DFT results

We ran r²SCAN+rVV10 on La₂Rh₂Br (P6₃/mmc) and found that its surface energy of the lowest termination of the easiest face is 0.07 J/m² and its work function of the lowest termination of the easiest face is 4.37 eV.
When LaAuAl (Pnma) is calculated with r2SCAN, the surface energy of the lowest termination of the easiest face is 0.82 J/m² and the work function of the lowest termination of the easiest face is 2.56 eV.
When antiperovskite Lu3InN (Pm-3m) is calculated with r²SCAN+rVV10, the surface energy of the lowest termination of the easiest face is 1.10 J/m² and the work function of the lowest termination of the easiest face is 3.40 eV.
We ran r2SCAN on Sc₃ZnO (Pm3̄m) and found that its surface energy of the lowest termination of the easiest face is 1.31 J/m² and its work function of the lowest termination of the easiest face is 3.07 eV.
When Mo₅As₄ (I4/m) is calculated with r2SCAN, the surface energy of the lowest termination of the easiest face is 0.81 J/m² and the work function of the lowest termination of the easiest face is 4.59 eV.
We ran PBE on Zr₆Au₂O (I4/mmm) and found that its surface energy of the lowest termination of the easiest face is 1.30 J/m².